* ordered Ga0.4Al0.6P [R3m, rhombohedral], uniaxial ε_[11-20] = +3.6%, ε⊥ = 0: DFT-r2SCAN harmonic average of the effective mass of holes over crystal directions 0.299 m_e, E(ε) − E(0) 13.13 meV atom⁻¹, uniaxial stress (tension positive) 5.661 GPa